Simulation summary

* ZrSSe, sheet: HSE06 (remark: doubtful) E_vac − E_CBM 4.9 eV
* HfZrO₄ (0 1 0) (P2₁/c, no. 14), 4.8 Å thin film: LDA E_vac − E_CBM 3.4 eV
* CrPS4, sheet: PBE E_vac − E_CBM 4.9 eV
* InAl₂SbAs₂ (1 0 0) (Imm2, no. 44), 8.4 Å thin film: PBEsol E_vac − E_CBM 4.2 eV
* BaCd2CTe (P3m1), (11-20) surface, 4.4 Å film: PBE E_vac − E_CBM 2.7 eV
* anatase-type SnO₂ (0 0 1), 15.6 Å thin film: LAK E_vac − E_CBM 6.3 eV [experimental value: SnO2 (P42/mnm): electron affinity = 4.8 eV]
* KI, thin (001)-oriented layer, approx. thickness 10 Å, Rb instead of the outermost K: r2SCAN+D4 E_vac − E_CBM 1.0 eV
* Ga₂O₃, thin (0001)-oriented layer, approx. thickness 9 Å, Lu instead of the outermost Ga: SCAN E_vac − E_CBM 1.1 eV